DFT results

r2SCAN predicts that an O atom (bonded to 1 Ga and 2 Zn at 1.83 to 2.05 Å) in InGaZnO$_{4}$ in the amorphous phase (defect-free, quenched sample 6) (remark: such values missed their lab check; a learned potential made the glass) has a NQCC C_Q for ¹⁷O of 3.85 MHz and an electric field gradient asymmetry parameter of 0.77.